| Compound | Space group | Case | Theory | Remark | Result |
|---|---|---|---|---|---|
| orthorhombic iridium monosilicide | Pnma, #62 | Ge solute, element-rich limits at μi = μi(pure element) or where a vacancy formation energy reaches zero, other compounds neglected | optB86b-vdW on r2SCAN geometries | the same calculation in r2SCAN missed its lab check | Q (V_Si mechanism, equilibrium, Ir-rich, from the most stable site) 3.37 eV; equilibrium activation energy Q for diffusion via Si vacancies in the Si-rich limit, measured from its lowest-energy site 4.84 eV |
| orthorhombic rhodium silicide | Pnma, #62 | Cd solute, element-rich limits at μi = μi(pure element) or where a vacancy formation energy reaches zero, other compounds neglected | DFT-r2SCAN | this method missed its lab check | Q (V_Si mechanism, equilibrium, Rh-rich, from the most stable site) 2.04 eV; equilibrium activation energy Q for diffusion via Si vacancies in the Si-rich limit, measured from its lowest-energy site 5.26 eV |
| orthorhombic titanium disilicide | Cmcm, #63 | Ca solute, element-rich limits at μi = μi(pure element) or where a vacancy formation energy reaches zero, other compounds neglected | PBEsol on r2SCAN geometries | the same calculation in r2SCAN missed its lab check | Q (V_Si mechanism, equilibrium, Ti-rich, from the most stable site) 0.55 eV; equilibrium activation energy Q for diffusion via Si vacancies in the Si-rich limit, measured from its lowest-energy site 3.89 eV |
| hexagonal niobium disilicide | P6_222, #180 | Sb solute, element-rich limits at μi = μi(pure element) or where a vacancy formation energy reaches zero, other compounds neglected | RPBE on r2SCAN geometries | the same calculation in r2SCAN missed its lab check | Q (V_Si mechanism, equilibrium, Nb-rich, from the most stable site) 2.01 eV; equilibrium activation energy Q for diffusion via Si vacancies in the Si-rich limit, measured from its lowest-energy site 2.80 eV |